First-principles data

Task: estimate the r2SCAN result for Ga on Si's site in 3C-SiC (F-43m).
Answer: number of unpaired spins in charge state 0 1 and number of unpaired spins in charge state -1 0.0